{"formula": "the aqueous cleavage of the Ge-O bond of GeCl(OH)2-OGeH3 (a cluster model of GeO2) by water", "case": "3 further explicit waters, in pure water, associative path", "xc": "ωB97M-V/SMD//B3LYP-D4", "remark": "this method missed its lab check; the change with temperature is unreliable", "largest free energy barrier at 80 °C measured from the reactants or any preceding minimum [kJ/mol]": 37.4, "log10(k_Eyring/s⁻¹) per bond at 80 °C in pure water": 7.3, "largest free energy barrier at 160 °C measured from the reactants or any preceding minimum [kJ/mol]": 50.9, "log10(k_Eyring/s⁻¹) per bond at 160 °C in pure water": 6.8}
{"formula": "Sr3Ge2N2", "sg": "P2_1/m, no. 11", "case": "r2SCAN structure, axes b < a < c", "xc": "LAK + Boltzmann transport with a constant mean free path", "remark": "the same calculation in r2SCAN missed its lab check; so anisotropic that a polycrystal's value can lie far from the mean; numerically unsure, as it hardly conducts in one direction", "direction-averaged ordinary low-field Hall coefficient R_H at 295 K (negative for electrons) [×10⁻¹⁰ m³/C]": 3.14}
{"formula": "the reaction CH2N* → CH2* + N* on Si-terminated HfSi(210) (axes b < c < a)", "xc": "r²SCAN+rVV10//rev-vdW-DF2", "remark": "the same calculation in rev-vdW-DF2 missed its lab check", "activation energy from the adsorbed reactant [eV]": 1.68}
{"formula": "short-circuited W(110)/Pca2_1-Hf0.5Zr0.5O2(001)/W(110) heterostructure", "case": "8 cation planes thick, ordered alloy, bcc W strained to fit the film, abrupt single-domain model, polarization counted from cubic fluorite, with 1/2 O removed and 1/2 N added for each outermost cation at its top interface, polarized away from the top interface", "xc": "HSE06 band edges on the r²SCAN+rVV10 line-up", "remark": "this method missed its lab check", "Schottky barrier for electrons Φ_Bn (P away from the contact) [eV]": 2.09, "conduction-band offset from the electrode Fermi level (P toward the interface) [eV]": 2.33, "Schottky barrier for holes Φ_Bp (P away from the contact) [eV]": 3.69, "hole barrier Φ_h at the interface with positive bound polarization charge [eV]": 3.45}
{"formula": "a-InGaZnO (In:Ga:Zn = 2:1:1)", "case": "Zn atom (bonded to 5 O; 3.52 Å from the defect) at an O vacancy holding one H (charge +1; as H on metal; the missing O was bonded to 3 In and 1 Zn; nearest metals Zn at 1.9 Å, In at 2.1 Å, In at 2.5 Å, In at 2.6 Å and Zn at 3.5 Å)", "xc": "HSE06 on r²SCAN geometries", "remark": "such values missed their lab check; a learned potential made the glass; the sign means little, as η is near 1", "⁶⁷Zn quadrupole coupling C_Q (eQV_zz/h) [MHz]": 8.0}
{"formula": "Mg-Zr co-doped wurtzite AlN with 8.33% Mg and 8.33% Zr on the cation sites", "case": "(0001) film at -1% biaxial strain, one quasi-random Al40Mg4Zr4N48 cell", "xc": "LDA", "remark": "the same calculation in r2SCAN+rVV10 missed its lab check", "thickness coupling coefficient kt² [%]": 9.7}
{"formula": "the reaction SiBr4* → SiBr3* + Br* on Si-terminated ZrSi2(021) (axes c < a < b)", "xc": "harmonic transition-state theory on optB88-vdW//rev-vdW-DF2", "remark": "the same calculation in rev-vdW-DF2 missed its lab check on barriers", "log10 of the forward rate constant in s⁻¹ at 200 °C": 11.7, "log10 of the forward rate constant in s⁻¹ at 300 °C": 11.9, "log10 of the forward rate constant in s⁻¹ at 400 °C": 12.1, "log10 of the reverse rate constant in s⁻¹ at 300 °C, per site at unit coverages": -4.2, "common logarithm of the reaction probability per molecule striking the surface from the gas at 300 °C": -0.2}
{"formula": "dissociation of gas-phase AlF3(CO) on electron capture into neutral F and a loose fragment complex of overall formula AlF2(CO)⁻", "xc": "B2GP-PLYP-D3(BJ)//ωB97X-D3(BJ)", "remark": "not checked against measurements", "thermodynamic energy threshold E_thr at 0 K [eV]": 5.20}